Computed values

formula; symmetry; system; method; remark; result
α-cristobalite SiO2(101) with a single-silanol density of 4.9 nm⁻²; -; "reaction O-AlMeCl* + N2O → O-AlCl(OMe)* + N2 (oxidant's insertion; following O-H* + AlMe2Cl → O-AlMeCl* + CH4; the grafted Al is bonded to one O and one OH of the surface), 1.63 nm² supercell"; rev-vdW-DF2//r2SCAN+rVV10; not checked against measurements; "E(pre-reaction complex) − E(surface) − E(gas-phase reactant) -0.23 eV; ΔE from infinitely separated reactants to infinitely separated products -3.16 eV; reaction energy from isolated reactants to adsorbed products (before desorption) -3.28 eV; E_des of the gas-phase product 0.12 eV"
polar Pca2₁ phase of HfO2 with 6.25 cat.% La and compensating vacancies on 1.56% of O sites; -; film constrained in plane to the (001) net of the polar phase, biaxially strained by +1%, own lowest-energy orientation, alloy modeled by one Hf30La2O63 SQS; HSE06 on r2SCAN+rVV10 geometries; not checked against measurements; "HOMO offset relative to the polar Pca2_1 film, with levels aligned at the anions 0.00 eV; conduction band minimum relative to that of the polar Pca21 film (aligned at the anions) 0.04 eV"
La2O3 (bulk); P-3m1; etch reaction 1/2 La2O3(s) + 3 HCl(g) + CO(g) → LaCl3(CO)(g) + 1.5 H2O(g); rev-vdW-DF2//r2SCAN+rVV10; only r2SCAN+rVV10 has a lab check's verdict; net reaction energy per atom removed 0.03 eV
Ti5Si3 (pentatitanium trisilicide); P63/mcm, no. 193; In diffusion via vacancies, replacing titanium, with a titanium-site vacancy as its partner; RPBE on r2SCAN geometries; "the same calculation in r2SCAN missed its lab check; an upper bound"; extrinsic diffusion activation energy (fixed vacancy concentration) 2.22 eV
6-atom manganese nucleus on the surface of monolayer MoTe2; -; adsorption only, no surface reaction; PBEsol; "the same calculation in r2SCAN+rVV10 missed its lab check; rests on an intact structure that is metastable against reacting with the surface; its magnetic state differs between methods"; energy change on going from the flat-lying to the heaped or upright form -1.46 eV
splitting of surface-bound HCHO into surface-bound HCO and H on the iridium (111) surface already carrying 1.9 cyclopentadienyl ligands per square nanometer; -; surface cell area 1.61 nm²; r2SCAN+rVV10//rev-vdW-DF2; "the same calculation in rev-vdW-DF2 missed its lab check on clean surfaces' barriers; the layer has a lower arrangement that the search missed; the saddle is mainly another motion than the bond's breaking"; "energy barrier for the surface reaction from the adsorbed initial state 0.16 eV; reverse barrier referenced to the products adsorbed separately 0.83 eV"
bare Rh(111); -; "band of the C-H stretch of CH3 bonded to two Rh (the lower in wavenumber of 2 such; one mode per cell) at the reacting site before the step Me* + H* → CH4 (earlier: CH4 dissociates at a bond to H), 1.0 nm² cell"; rev-vdW-DF2; -; mean length of the bonds involved in the stretch 1.159 Å
pristine Cu(111); -; In atom (bonded to 3 Cl, and to 3 Cu of the surface) of intact adsorbed InCl3, coverage 1.14 × 10¹⁴ cm⁻²; RPBE ΔSCF on r2SCAN+rVV10 geometries; "not checked against measurements; at best metastable, as a reacted form is lower"; work-function-corrected In 3d5/2 binding energy shift vs. In with 3 bonded Cl neighbours in InCl3 vapour (Φ of the adsorbate-free surface added) -4.18 eV